Relaxed structures from a DFT study of Sb substituting for Si at the coincidence interface of tetragonal MoSi2(110) with Ta-terminated WC-type TaN(0001)

They can include metastable forms and reference structures, such as a clean host or a free molecule. Learned potentials proposed many of the starting structures, and made any amorphous part.

A periodic cell (Mo24N27SbSi47Ta36), relaxed in r2SCAN with the first 30 atoms held:
135
Lattice="9.0347 0 0 4.4959 7.8367 0 -0.1181 0.2051 24.6637" pbc="T T T"
Si 6.396 1.415 0.064
Si 6.456 6.654 0.063
N 3.025 5.264 20.648
N 9.002 5.301 20.585
N 1.533 2.676 20.651
N 4.552 2.669 20.668
N 7.564 2.652 20.658
N 6.036 5.262 20.691
N 4.522 7.891 20.704
N 7.547 7.896 20.689
N 10.575 7.888 20.663
Ta 10.449 4.485 22.004
Ta 9.118 1.787 22.111
Ta 3.07 1.867 22.112
Ta 4.491 4.326 22.139
Ta 7.537 4.374 22.051
Ta 9.072 7.039 22.062
Ta 12.073 6.965 22.113
Ta 6.097 1.79 22.206
Ta 6.049 6.993 22.217
Si 8.618 5.545 24.273
Si 1.763 1.58 24.407
Si 4.114 2.877 24.397
Si 8.509 3.006 24.384
Si 4.082 5.661 24.409
Si 10.723 6.897 24.375
Mo 4.014 0.326 24.519
Mo 8.524 0.362 24.508
Mo 10.94 4.186 24.495
Mo 6.291 4.3 24.497
Si 9.84 3.405 2.02
Si 3.041 4.701 2.042
Si 0.779 0.793 2.062
Si 5.276 0.772 2.133
Mo 3.05 2.087 2.076
Mo 7.573 2.113 2.081
Si 5.304 3.413 2.063
Si 7.562 4.71 2.053
Mo 5.281 6.015 2.097
Mo 9.82 6.004 2.051
Si 7.573 7.331 2.134
Si 12.063 7.322 2.067
Mo 4.19 0.135 4.347
Mo 8.703 0.142 4.331
Si 1.939 1.46 4.322
Si 6.462 1.458 4.345
Si 4.166 2.748 4.318
Si 8.696 2.751 4.339
Mo 6.439 4.059 4.328
Mo 10.954 4.06 4.326
Si 4.18 5.368 4.347
Si 8.708 5.365 4.317
Si 6.412 6.661 4.347
Si 10.934 6.656 4.313
Si 0.801 0.792 6.572
Si 5.307 0.79 6.61
Mo 3.068 2.103 6.586
Mo 7.581 2.097 6.592
Si 5.326 3.412 6.577
Si 9.852 3.415 6.597
Si 3.042 4.702 6.595
Si 7.555 4.702 6.579
Mo 5.311 6.021 6.596
Mo 9.822 6.021 6.576
Si 7.576 7.337 6.605
Si 12.098 7.335 6.577
Mo 8.721 0.135 8.831
Si 1.996 1.489 8.827
Mo 6.45 4.055 8.83
Mo 10.964 4.069 8.848
Si 8.725 5.385 8.798
Si 10.927 6.654 8.78
Mo 4.198 0.157 8.872
Si 6.455 1.451 8.863
Si 8.707 2.747 8.858
Si 4.203 2.77 8.874
Si 4.198 5.363 8.869
Si 6.444 6.666 8.868
Si 7.591 4.734 10.894
Si 11.988 7.302 10.868
Mo 7.559 2.084 11.094
Mo 3.151 2.278 11.107
Mo 5.353 5.949 11.114
Mo 9.818 6.007 11.075
Si 5.299 0.726 11.227
Si 5.435 3.405 11.213
Si 9.772 3.499 11.201
Si 3.034 4.807 11.223
Sb 0.89 0.769 11.279
Si 7.653 7.263 11.378
Ta 7.493 4.426 13.427
Ta 12.067 7.04 13.421
Ta 5.965 1.824 13.512
Ta 4.425 4.395 13.491
Ta 10.62 4.381 13.518
Ta 3.002 1.66 13.617
Ta 8.992 1.871 13.603
Ta 5.987 6.985 13.617
Ta 9.078 7.031 13.573
N 9.038 5.275 14.948
N 1.515 2.658 14.996
N 4.493 2.656 14.982
N 7.511 2.66 14.955
N 3.022 5.281 14.961
N 6.008 5.267 14.96
N 7.518 7.833 15.043
N 4.498 7.894 14.997
N 10.541 7.907 14.969
Ta 3.019 1.782 16.419
Ta 6.027 1.794 16.388
Ta 9.045 1.791 16.406
Ta 4.52 4.397 16.38
Ta 7.53 4.402 16.362
Ta 10.542 4.405 16.371
Ta 6.017 7.008 16.424
Ta 9.035 7.007 16.399
Ta 12.044 7.021 16.373
N 1.518 2.661 17.823
N 4.536 2.661 17.831
N 7.535 2.66 17.817
N 3.02 5.28 17.804
N 6.026 5.272 17.822
N 9.033 5.27 17.797
N 4.513 7.882 17.834
N 7.521 7.883 17.842
N 10.548 7.892 17.818
Ta 7.533 4.406 19.224
Ta 10.546 4.408 19.218
Ta 9.035 7.023 19.236
Ta 12.055 7.013 19.249
Ta 3.032 1.791 19.266
Ta 6.051 1.79 19.267
Ta 9.059 1.791 19.256
Ta 4.529 4.406 19.257
Ta 6.027 7.016 19.286

A periodic cell (Mo24N27SbSi47Ta36), relaxed in r2SCAN with the first 30 atoms held:
135
Lattice="9.0347 0 0 4.4959 7.8367 0 -0.1181 0.2051 24.6637" pbc="T T T"
Si 6.396 1.415 0.064
Si 6.456 6.654 0.063
N 3.025 5.264 20.648
N 9.002 5.301 20.585
N 1.533 2.676 20.651
N 4.552 2.669 20.668
N 7.564 2.652 20.658
N 6.036 5.262 20.691
N 4.522 7.891 20.704
N 7.547 7.896 20.689
N 10.575 7.888 20.663
Ta 10.449 4.485 22.004
Ta 9.118 1.787 22.111
Ta 3.07 1.867 22.112
Ta 4.491 4.326 22.139
Ta 7.537 4.374 22.051
Ta 9.072 7.039 22.062
Ta 12.073 6.965 22.113
Ta 6.097 1.79 22.206
Ta 6.049 6.993 22.217
Si 8.618 5.545 24.273
Si 1.763 1.58 24.407
Si 4.114 2.877 24.397
Si 8.509 3.006 24.384
Si 4.082 5.661 24.409
Si 10.723 6.897 24.375
Mo 4.014 0.326 24.519
Mo 8.524 0.362 24.508
Mo 10.94 4.186 24.495
Mo 6.291 4.3 24.497
Si 9.835 3.404 2.02
Si 3.035 4.699 2.042
Si 0.774 0.791 2.063
Si 5.27 0.771 2.132
Mo 3.044 2.085 2.078
Mo 7.568 2.112 2.082
Si 5.297 3.411 2.064
Si 7.556 4.708 2.054
Mo 5.275 6.013 2.096
Mo 9.814 6.003 2.052
Si 7.567 7.33 2.134
Si 12.058 7.321 2.067
Mo 4.18 0.132 4.346
Mo 8.693 0.14 4.333
Si 1.928 1.458 4.325
Si 6.452 1.456 4.342
Si 4.152 2.743 4.326
Si 8.686 2.748 4.34
Mo 6.427 4.056 4.33
Mo 10.943 4.057 4.327
Si 4.166 5.364 4.342
Si 8.698 5.362 4.318
Si 6.4 6.658 4.346
Si 10.923 6.654 4.315
Si 0.788 0.792 6.582
Si 5.295 0.789 6.601
Mo 3.048 2.095 6.596
Mo 7.566 2.095 6.593
Si 5.306 3.405 6.577
Si 9.839 3.409 6.6
Si 3.022 4.694 6.595
Si 7.541 4.697 6.578
Mo 5.291 6.014 6.592
Mo 9.808 6.019 6.577
Si 7.562 7.338 6.6
Si 12.085 7.332 6.579
Mo 8.719 0.14 8.847
Mo 4.195 0.158 8.85
Mo 6.425 4.049 8.835
Mo 10.939 4.064 8.842
Si 8.707 5.382 8.805
Si 10.912 6.648 8.789
Si 6.397 6.656 8.814
Si 6.441 1.449 8.852
Si 1.936 1.474 8.915
Si 8.693 2.74 8.854
Si 4.169 2.756 8.886
Si 4.171 5.348 8.86
Si 7.595 4.641 10.891
Si 12.052 7.259 10.867
Mo 7.558 2.065 11.091
Mo 3.053 2.289 11.12
Mo 5.288 5.97 11.104
Mo 9.827 5.966 11.083
Si 5.453 0.689 11.249
Si 5.384 3.397 11.203
Si 9.781 3.4 11.204
Si 3.015 4.8 11.231
Si 0.672 0.736 11.255
Sb 7.549 7.406 11.351
Ta 7.517 4.43 13.42
Ta 12.076 7.066 13.416
Ta 5.992 1.846 13.519
Ta 9.066 1.857 13.538
Ta 4.434 4.403 13.495
Ta 10.64 4.391 13.514
Ta 3.033 1.659 13.638
Ta 5.946 7.01 13.62
Ta 9.12 7.022 13.604
N 7.541 2.662 14.936
N 1.536 2.662 14.989
N 4.512 2.667 14.992
N 3.029 5.287 14.964
N 6.016 5.276 14.956
N 9.055 5.277 14.951
N 4.506 7.907 14.991
N 10.558 7.913 14.98
N 7.528 7.836 15.052
Ta 3.03 1.786 16.423
Ta 6.042 1.799 16.39
Ta 9.055 1.798 16.391
Ta 4.53 4.403 16.381
Ta 7.541 4.403 16.357
Ta 10.553 4.406 16.371
Ta 6.027 7.01 16.424
Ta 9.042 7.011 16.407
Ta 12.053 7.026 16.373
N 1.522 2.664 17.82
N 4.545 2.664 17.834
N 7.545 2.663 17.812
N 3.027 5.283 17.805
N 6.033 5.274 17.822
N 9.04 5.271 17.798
N 4.52 7.887 17.831
N 7.527 7.885 17.844
N 10.556 7.896 17.821
Ta 7.537 4.407 19.223
Ta 10.55 4.409 19.218
Ta 9.039 7.024 19.238
Ta 12.059 7.015 19.249
Ta 3.035 1.793 19.267
Ta 6.055 1.792 19.267
Ta 9.063 1.792 19.252
Ta 4.533 4.407 19.258
Ta 6.03 7.018 19.286

A periodic cell (Mo24N27SbSi47Ta36), relaxed in r2SCAN with the first 30 atoms held:
135
Lattice="9.0347 0 0 4.4959 7.8367 0 -0.1181 0.2051 24.6637" pbc="T T T"
Si 6.396 1.415 0.064
Si 6.456 6.654 0.063
N 3.025 5.264 20.648
N 9.002 5.301 20.585
N 1.533 2.676 20.651
N 4.552 2.669 20.668
N 7.564 2.652 20.658
N 6.036 5.262 20.691
N 4.522 7.891 20.704
N 7.547 7.896 20.689
N 10.575 7.888 20.663
Ta 10.449 4.485 22.004
Ta 9.118 1.787 22.111
Ta 3.07 1.867 22.112
Ta 4.491 4.326 22.139
Ta 7.537 4.374 22.051
Ta 9.072 7.039 22.062
Ta 12.073 6.965 22.113
Ta 6.097 1.79 22.206
Ta 6.049 6.993 22.217
Si 8.618 5.545 24.273
Si 1.763 1.58 24.407
Si 4.114 2.877 24.397
Si 8.509 3.006 24.384
Si 4.082 5.661 24.409
Si 10.723 6.897 24.375
Mo 4.014 0.326 24.519
Mo 8.524 0.362 24.508
Mo 10.94 4.186 24.495
Mo 6.291 4.3 24.497
Si 9.837 3.406 2.02
Si 3.038 4.701 2.042
Si 0.776 0.793 2.063
Si 5.272 0.772 2.131
Mo 3.046 2.087 2.077
Mo 7.57 2.114 2.08
Si 5.299 3.413 2.065
Si 7.558 4.71 2.054
Mo 5.277 6.016 2.096
Mo 9.817 6.005 2.05
Si 7.569 7.332 2.135
Si 12.06 7.323 2.068
Mo 4.183 0.135 4.346
Mo 8.697 0.144 4.333
Si 1.933 1.462 4.325
Si 6.453 1.457 4.338
Si 4.157 2.747 4.327
Si 8.69 2.752 4.337
Mo 6.432 4.06 4.329
Mo 10.948 4.062 4.324
Si 4.175 5.371 4.346
Si 8.702 5.367 4.318
Si 6.406 6.663 4.348
Si 10.928 6.658 4.316
Si 0.797 0.793 6.584
Si 5.295 0.791 6.608
Mo 3.054 2.104 6.594
Mo 7.566 2.098 6.584
Si 5.315 3.414 6.58
Si 9.849 3.415 6.588
Si 3.037 4.705 6.589
Si 7.545 4.707 6.578
Mo 5.305 6.023 6.598
Mo 9.816 6.024 6.576
Si 7.567 7.343 6.608
Si 12.093 7.338 6.584
Si 8.664 2.724 8.785
Mo 6.442 4.058 8.845
Mo 10.964 4.079 8.822
Si 8.715 5.392 8.799
Si 10.92 6.66 8.791
Mo 8.727 0.146 8.851
Mo 4.188 0.16 8.859
Si 6.434 1.448 8.859
Si 1.956 1.462 8.919
Si 4.187 2.766 8.871
Si 4.189 5.368 8.864
Si 6.431 6.69 8.87
Si 7.512 4.896 10.907
Si 12.015 7.33 10.876
Mo 7.522 2.007 11.102
Mo 3.151 2.24 11.104
Mo 5.325 6.002 11.11
Mo 9.799 6.058 11.078
Si 5.296 0.721 11.224
Si 5.435 3.406 11.212
Sb 9.75 3.392 11.225
Si 3.069 4.863 11.237
Si 0.788 0.641 11.305
Si 7.564 7.444 11.379
Ta 7.492 4.42 13.428
Ta 12.075 7.058 13.42
Ta 5.982 1.827 13.516
Ta 4.437 4.4 13.497
Ta 3.006 1.652 13.613
Ta 9.03 1.81 13.576
Ta 10.649 4.42 13.566
Ta 5.985 7.009 13.599
Ta 9.066 7.03 13.56
N 7.524 2.651 14.945
N 1.524 2.654 14.995
N 4.502 2.658 14.982
N 3.035 5.29 14.979
N 6.014 5.268 14.953
N 9.044 5.28 14.952
N 7.519 7.835 15.043
N 4.505 7.896 14.991
N 10.543 7.907 14.965
Ta 3.024 1.783 16.418
Ta 6.033 1.793 16.387
Ta 9.05 1.794 16.4
Ta 4.527 4.399 16.382
Ta 7.535 4.4 16.359
Ta 10.547 4.404 16.38
Ta 6.022 7.007 16.42
Ta 9.038 7.008 16.397
Ta 12.048 7.023 16.375
N 1.52 2.661 17.823
N 4.54 2.661 17.832
N 7.539 2.661 17.814
N 3.025 5.281 17.808
N 6.03 5.272 17.821
N 9.036 5.271 17.798
N 4.517 7.883 17.832
N 7.524 7.883 17.84
N 10.551 7.892 17.818
Ta 7.535 4.406 19.223
Ta 10.548 4.408 19.221
Ta 9.037 7.023 19.235
Ta 12.057 7.014 19.25
Ta 3.034 1.791 19.266
Ta 6.052 1.79 19.266
Ta 9.061 1.791 19.255
Ta 4.532 4.406 19.258
Ta 6.029 7.016 19.285

A periodic cell (Mo24N27SbSi47Ta36), relaxed in r2SCAN with the first 30 atoms held:
135
Lattice="9.0347 0 0 4.4959 7.8367 0 -0.1181 0.2051 24.6637" pbc="T T T"
Si 6.396 1.415 0.064
Si 6.456 6.654 0.063
N 3.025 5.264 20.648
N 9.002 5.301 20.585
N 1.533 2.676 20.651
N 4.552 2.669 20.668
N 7.564 2.652 20.658
N 6.036 5.262 20.691
N 4.522 7.891 20.704
N 7.547 7.896 20.689
N 10.575 7.888 20.663
Ta 10.449 4.485 22.004
Ta 9.118 1.787 22.111
Ta 3.07 1.867 22.112
Ta 4.491 4.326 22.139
Ta 7.537 4.374 22.051
Ta 9.072 7.039 22.062
Ta 12.073 6.965 22.113
Ta 6.097 1.79 22.206
Ta 6.049 6.993 22.217
Si 8.618 5.545 24.273
Si 1.763 1.58 24.407
Si 4.114 2.877 24.397
Si 8.509 3.006 24.384
Si 4.082 5.661 24.409
Si 10.723 6.897 24.375
Mo 4.014 0.326 24.519
Mo 8.524 0.362 24.508
Mo 10.94 4.186 24.495
Mo 6.291 4.3 24.497
Si 9.828 3.405 2.02
Si 3.028 4.7 2.044
Si 0.766 0.791 2.062
Si 5.263 0.771 2.132
Mo 3.036 2.085 2.078
Mo 7.561 2.113 2.083
Si 5.29 3.412 2.062
Si 7.549 4.708 2.054
Mo 5.268 6.014 2.096
Mo 9.808 6.003 2.051
Si 7.56 7.331 2.135
Si 12.051 7.321 2.067
Mo 4.166 0.133 4.348
Mo 8.678 0.141 4.333
Si 1.912 1.457 4.318
Si 6.438 1.456 4.345
Si 4.139 2.744 4.324
Si 8.672 2.749 4.341
Mo 6.415 4.058 4.329
Mo 10.93 4.059 4.329
Si 4.156 5.367 4.347
Si 8.686 5.365 4.317
Si 6.388 6.66 4.348
Si 10.911 6.656 4.314
Si 0.766 0.789 6.581
Si 5.271 0.786 6.61
Mo 3.023 2.095 6.59
Mo 7.543 2.097 6.595
Si 5.291 3.41 6.569
Si 9.816 3.41 6.6
Si 3.002 4.701 6.597
Si 7.525 4.703 6.572
Mo 5.278 6.016 6.598
Mo 9.79 6.023 6.579
Si 7.541 7.338 6.609
Si 12.066 7.333 6.582
Mo 8.69 0.136 8.838
Si 4.104 2.737 8.809
Mo 6.418 4.061 8.82
Mo 10.917 4.07 8.848
Si 8.69 5.384 8.785
Si 10.885 6.654 8.801
Mo 4.155 0.162 8.882
Si 6.424 1.437 8.856
Si 1.891 1.459 8.899
Si 8.666 2.741 8.871
Si 4.151 5.369 8.86
Si 6.403 6.685 8.871
Si 7.577 4.847 10.878
Si 12.027 7.3 10.88
Mo 7.575 1.998 11.106
Mo 2.91 2.223 11.103
Mo 5.295 6.038 11.106
Mo 9.753 5.986 11.085
Si 0.782 0.721 11.225
Sb 5.34 3.359 11.227
Si 9.7 3.417 11.217
Si 2.929 4.837 11.241
Si 5.31 0.601 11.311
Si 7.535 7.425 11.366
Ta 7.557 4.428 13.412
Ta 12.078 7.065 13.423
Ta 9.107 1.84 13.52
Ta 10.636 4.397 13.524
Ta 3.073 1.657 13.613
Ta 6.052 1.807 13.568
Ta 4.427 4.442 13.552
Ta 6.004 7.023 13.581
Ta 9.077 7.021 13.576
N 7.568 2.657 14.942
N 9.063 5.275 14.946
N 1.556 2.657 14.981
N 4.537 2.669 14.998
N 3.026 5.294 14.985
N 6.029 5.286 14.953
N 7.543 7.836 15.043
N 4.528 7.906 14.974
N 10.566 7.907 14.983
Ta 3.043 1.787 16.416
Ta 6.053 1.799 16.4
Ta 9.069 1.797 16.386
Ta 4.541 4.406 16.392
Ta 7.55 4.403 16.355
Ta 10.561 4.405 16.374
Ta 6.036 7.012 16.414
Ta 9.051 7.011 16.402
Ta 12.062 7.027 16.375
N 1.531 2.663 17.818
N 4.551 2.664 17.837
N 7.554 2.664 17.813
N 3.033 5.284 17.81
N 6.041 5.277 17.821
N 9.046 5.272 17.797
N 4.528 7.887 17.827
N 7.534 7.886 17.84
N 10.562 7.894 17.823
Ta 7.541 4.407 19.222
Ta 10.553 4.409 19.219
Ta 9.043 7.024 19.237
Ta 12.063 7.016 19.25
Ta 3.039 1.792 19.265
Ta 6.059 1.791 19.269
Ta 9.067 1.792 19.251
Ta 4.537 4.408 19.26
Ta 6.034 7.018 19.284

A periodic cell (Mo24N27SbSi47Ta36), relaxed in r2SCAN with the first 30 atoms held:
135
Lattice="9.0347 0 0 4.4959 7.8367 0 -0.1181 0.2051 24.6637" pbc="T T T"
Si 6.396 1.415 0.064
Si 6.456 6.654 0.063
N 3.025 5.264 20.648
N 9.002 5.301 20.585
N 1.533 2.676 20.651
N 4.552 2.669 20.668
N 7.564 2.652 20.658
N 6.036 5.262 20.691
N 4.522 7.891 20.704
N 7.547 7.896 20.689
N 10.575 7.888 20.663
Ta 10.449 4.485 22.004
Ta 9.118 1.787 22.111
Ta 3.07 1.867 22.112
Ta 4.491 4.326 22.139
Ta 7.537 4.374 22.051
Ta 9.072 7.039 22.062
Ta 12.073 6.965 22.113
Ta 6.097 1.79 22.206
Ta 6.049 6.993 22.217
Si 8.618 5.545 24.273
Si 1.763 1.58 24.407
Si 4.114 2.877 24.397
Si 8.509 3.006 24.384
Si 4.082 5.661 24.409
Si 10.723 6.897 24.375
Mo 4.014 0.326 24.519
Mo 8.524 0.362 24.508
Mo 10.94 4.186 24.495
Mo 6.291 4.3 24.497
Si 9.829 3.405 2.019
Si 3.029 4.701 2.043
Mo 9.808 6.004 2.05
Si 0.767 0.792 2.062
Si 5.264 0.772 2.13
Mo 3.037 2.086 2.076
Mo 7.562 2.113 2.081
Si 5.29 3.412 2.063
Si 7.549 4.709 2.054
Mo 5.268 6.014 2.095
Si 7.56 7.332 2.133
Si 12.051 7.322 2.067
Mo 4.167 0.134 4.343
Mo 8.68 0.142 4.331
Si 1.916 1.46 4.323
Si 6.439 1.457 4.34
Si 4.14 2.746 4.324
Si 8.676 2.752 4.334
Mo 6.415 4.058 4.328
Mo 10.931 4.06 4.324
Si 4.155 5.367 4.345
Si 8.686 5.364 4.318
Si 6.387 6.659 4.343
Si 10.911 6.655 4.314
Si 0.771 0.793 6.581
Si 5.269 0.787 6.597
Mo 3.029 2.1 6.592
Mo 7.551 2.1 6.584
Si 5.287 3.411 6.573
Si 9.821 3.412 6.596
Si 3.004 4.698 6.597
Si 7.521 4.701 6.577
Mo 5.275 6.018 6.595
Mo 9.79 6.02 6.575
Si 7.534 7.334 6.591
Si 12.068 7.332 6.579
Mo 4.147 0.148 8.819
Mo 8.694 0.143 8.847
Si 6.442 1.464 8.792
Mo 6.398 4.051 8.837
Mo 10.919 4.072 8.841
Si 8.684 5.383 8.792
Si 10.889 6.652 8.807
Si 1.91 1.463 8.905
Si 8.678 2.745 8.859
Si 4.133 2.764 8.881
Si 4.153 5.361 8.855
Si 6.402 6.677 8.865
Si 7.567 4.719 10.874
Si 12.096 7.258 10.892
Mo 7.561 2.078 11.09
Mo 2.947 2.272 11.116
Mo 9.751 5.94 11.089
Mo 5.299 5.997 11.108
Si 0.801 0.739 11.226
Si 9.714 3.413 11.215
Si 5.405 3.482 11.227
Si 2.982 4.791 11.223
Sb 5.215 0.75 11.263
Si 7.466 7.238 11.421
Ta 7.54 4.438 13.411
Ta 12.074 7.053 13.432
Ta 9.105 1.842 13.518
Ta 4.449 4.403 13.504
Ta 10.649 4.394 13.514
Ta 3.07 1.657 13.618
Ta 6.076 1.873 13.589
Ta 5.983 7.026 13.6
Ta 9.082 6.998 13.605
N 7.571 2.665 14.949
N 1.558 2.656 14.979
N 4.538 2.673 14.999
N 3.034 5.287 14.968
N 6.028 5.283 14.951
N 9.061 5.272 14.954
N 7.54 7.832 15.045
N 4.522 7.909 14.983
N 10.569 7.908 14.99
Ta 3.043 1.786 16.418
Ta 6.052 1.797 16.406
Ta 9.07 1.798 16.388
Ta 4.541 4.406 16.383
Ta 7.552 4.405 16.359
Ta 10.563 4.403 16.37
Ta 6.035 7.011 16.419
Ta 9.053 7.012 16.409
Ta 12.062 7.025 16.376
N 1.532 2.662 17.818
N 4.55 2.665 17.837
N 7.556 2.664 17.816
N 3.034 5.282 17.807
N 6.04 5.276 17.82
N 9.047 5.271 17.798
N 4.528 7.887 17.829
N 7.533 7.886 17.842
N 10.562 7.894 17.825
Ta 7.541 4.407 19.224
Ta 10.554 4.409 19.218
Ta 9.043 7.024 19.239
Ta 3.039 1.792 19.266
Ta 6.059 1.792 19.271
Ta 9.067 1.792 19.252
Ta 4.537 4.408 19.259
Ta 6.034 7.018 19.285
Ta 12.063 7.015 19.25

A periodic cell (Mo24N27SbSi47Ta36), relaxed in r2SCAN with the first 30 atoms held:
135
Lattice="9.0347 0 0 4.4959 7.8367 0 -0.1181 0.2051 24.6637" pbc="T T T"
Si 6.396 1.415 0.064
Si 6.456 6.654 0.063
N 3.025 5.264 20.648
N 9.002 5.301 20.585
N 1.533 2.676 20.651
N 4.552 2.669 20.668
N 7.564 2.652 20.658
N 6.036 5.262 20.691
N 4.522 7.891 20.704
N 7.547 7.896 20.689
N 10.575 7.888 20.663
Ta 10.449 4.485 22.004
Ta 9.118 1.787 22.111
Ta 3.07 1.867 22.112
Ta 4.491 4.326 22.139
Ta 7.537 4.374 22.051
Ta 9.072 7.039 22.062
Ta 12.073 6.965 22.113
Ta 6.097 1.79 22.206
Ta 6.049 6.993 22.217
Si 8.618 5.545 24.273
Si 1.763 1.58 24.407
Si 4.114 2.877 24.397
Si 8.509 3.006 24.384
Si 4.082 5.661 24.409
Si 10.723 6.897 24.375
Mo 4.014 0.326 24.519
Mo 8.524 0.362 24.508
Mo 10.94 4.186 24.495
Mo 6.291 4.3 24.497
Si 9.829 3.406 2.019
Si 3.029 4.702 2.042
Mo 9.809 6.005 2.05
Si 0.768 0.794 2.063
Si 5.265 0.773 2.132
Mo 3.038 2.087 2.077
Mo 7.562 2.114 2.081
Si 5.292 3.413 2.063
Si 7.55 4.71 2.054
Mo 5.269 6.016 2.095
Si 7.563 7.333 2.133
Si 12.052 7.323 2.067
Mo 4.17 0.137 4.345
Mo 8.682 0.144 4.331
Si 1.917 1.462 4.324
Si 6.439 1.459 4.344
Si 4.141 2.748 4.324
Si 8.673 2.752 4.338
Mo 6.416 4.061 4.329
Mo 10.931 4.062 4.324
Si 4.158 5.371 4.343
Si 8.687 5.367 4.319
Si 6.393 6.665 4.339
Si 10.912 6.659 4.314
Si 0.771 0.797 6.583
Si 5.273 0.792 6.611
Mo 3.03 2.105 6.593
Mo 7.548 2.099 6.594
Si 5.294 3.411 6.575
Si 9.815 3.411 6.589
Si 3.004 4.7 6.584
Si 7.524 4.705 6.58
Mo 5.285 6.027 6.586
Mo 9.793 6.025 6.576
Si 7.545 7.344 6.603
Si 12.067 7.341 6.579
Mo 6.402 4.055 8.839
Mo 10.91 4.067 8.818
Si 4.195 5.387 8.78
Si 8.685 5.391 8.793
Si 10.886 6.668 8.801
Mo 8.695 0.142 8.853
Mo 4.162 0.164 8.857
Si 1.907 1.465 8.9
Si 6.412 1.459 8.855
Si 8.669 2.749 8.863
Si 4.149 2.755 8.881
Si 6.417 6.693 8.872
Si 7.542 4.797 10.88
Si 11.959 7.456 10.903
Mo 7.536 2.072 11.091
Mo 3.004 2.173 11.095
Mo 5.365 6.015 11.107
Mo 9.705 6.033 11.084
Si 0.798 0.72 11.23
Si 5.216 0.737 11.246
Si 5.449 3.381 11.244
Sb 3.008 4.819 11.218
Si 9.642 3.409 11.257
Si 7.532 7.395 11.38
Ta 7.536 4.427 13.41
Ta 12.082 7.064 13.442
Ta 6.031 1.83 13.532
Ta 9.09 1.839 13.525
Ta 4.486 4.391 13.544
Ta 3.058 1.653 13.62
Ta 10.605 4.381 13.562
Ta 5.999 7.021 13.587
Ta 9.08 7.035 13.568
N 7.556 2.653 14.934
N 9.06 5.277 14.949
N 1.545 2.652 14.992
N 4.536 2.663 14.995
N 3.037 5.286 14.981
N 6.029 5.277 14.953
N 7.538 7.835 15.046
N 4.523 7.901 14.981
N 10.566 7.905 14.975
Ta 3.04 1.783 16.42
Ta 6.052 1.793 16.393
Ta 9.064 1.793 16.389
Ta 4.539 4.401 16.392
Ta 7.549 4.401 16.355
Ta 10.561 4.403 16.38
Ta 6.035 7.009 16.418
Ta 9.051 7.01 16.401
Ta 12.062 7.021 16.377
N 1.53 2.659 17.822
N 4.55 2.66 17.836
N 7.552 2.661 17.811
N 3.033 5.281 17.81
N 6.04 5.274 17.822
N 9.045 5.271 17.798
N 4.527 7.885 17.829
N 7.533 7.883 17.841
N 10.56 7.892 17.821
Ta 7.54 4.406 19.223
Ta 10.553 4.408 19.221
Ta 9.042 7.023 19.236
Ta 3.038 1.791 19.267
Ta 6.058 1.79 19.268
Ta 9.066 1.791 19.252
Ta 4.537 4.406 19.26
Ta 6.034 7.017 19.285
Ta 12.062 7.014 19.25
